According to r2SCAN+rVV10, the (11-1) surface of Ba3LaO4 [C2/m] has a work function of 2.37 eV.
At the r²SCAN level, the (101) facet of MoWZr [#74] shows a work function of 3.03 eV.
At the r²SCAN level, the (10-11) surface of Ti3O2 [R-3c] shows a work function of 2.87 eV.
At the r²SCAN level, the (310) surface of Th2Tl3 [P4/m] shows a work function of 3.40 eV.
At the r²SCAN level, the (201) surface of W3Al2Si4 [C2] shows a work function of 4.52 eV.
At the r²SCAN level, the (311) surface of NiSi2 [Fm-3m] (no spin) shows a work function of 4.98 eV. Measurements on NiSi2 (Fm-3m) find a work function of 5.03 eV.
At the r²SCAN level, the (001) surface of Y4AsS2 [Cmcm] shows a work function of 3.07 eV.
At the r²SCAN level, the (0001) facet of C₂HfNb₂ [#166] shows a work function of 4.68 eV.